With DFT-LDA, we obtain for ScFeTe3 in Pm-3m (remark: doubtful) a V/N of 24.3 Å³/atom.
Calculations on ScAlO3 in Cm (-0.75% biaxial strain in the (100) plane) with DFT (PBEsol) yield a theoretical smallest valence-to-conduction band gap at the same k-point of 4.161 eV.
Calculations on ordered ZnS0.5Se0.5 in P3m1 (ε_[11-20] = -1.5%, uniaxial) with PET-OMat-S (machine-learned potential) yield an energy relative to the unstrained structure of 1.244 meV atom⁻¹ and a uniaxial tensile stress (negative in compression) of -1.243 GPa.
Calculations on HT-clinoenstatite MgSiO3 (ε_[001] = +1%, uniaxial) with PET-MAD-S 1.6 (machine-learned potential) yield an energy relative to the unstrained structure of 0.621 meV atom⁻¹ and a uniaxial tensile stress (negative in compression) of 1.895 GPa.
With HSE06@PBE, we obtain for WTeO6 in R-3 a theoretical smallest valence-to-conduction band gap at the same k-point of 3.412 eV.
With DFT-LDA, we obtain for ScBN2 in R32 (lattice fixed to that of AlBN2) a theoretical bandgap of 0.00 eV.
With DFT (PBE), we obtain for InGaS3 in C2/m (+2% biaxial strain in the (100) plane, other dimensions held) (remark: doubtful) a directional harmonic mean hole mass ⟨1/mh*⟩⁻¹ of 1.141 m₀.
With PBEsol+D3(BJ), we obtain for Ga2SeS in R3m a lowest zone-centre optic mode frequency (negative when imaginary) of 64.80 cm-1.
With GFN1-xTB (tight binding), we obtain for Co3NiSi8 in Cmmm (at 8 GPa) a V/N of 13.2 Å³/atom.
Calculations on Ag4CuAl5 in P-6m2 (pressure: 4.5 GPa) with DFT (PBE) yield a density of states within about 0.2 eV of the Fermi energy of 0.246 states/eV per atom.
With r2SCAN meta-GGA, we obtain for Ti2NbVN4 in Pmmm (-3% (001) biaxial strain, out-of-plane dimension fixed) a theoretical bandgap of 0.00 eV.
Calculations on ordered In0.5Ga0.5N in Cm (ε_[001] = -3%, uniaxial) with PET-MAD-S 1.6 (machine-learned potential) yield a V/N of 13.2 Å³/atom.
Calculations on HfMoO5 in Pm (-1.5% biaxial strain parallel to (001)) with PET-OMat-S+D3(BJ) (machine-learned potential) yield an energy relative to the unstrained structure of 4.984 meV atom⁻¹ and a mean in-plane stress (negative in compression) of -4.013 GPa.
With DFT (PBEsol), we obtain for Yb2Ti2O7 in Fd-3m (remark: 4f levels left out) a theoretical smallest valence-to-conduction band gap at the same k-point of 2.599 eV.
With DFT (PBEsol), we obtain for Ru4GeSi3 in R3 a theoretical smallest valence-to-conduction band gap at the same k-point of 0.293 eV.
Calculations on ZnCu2P2 in I4/mmm with DFT (PBEsol) yield a bulk resistivity × MFP, c direction of 16.99 10⁻¹⁶ Ω m².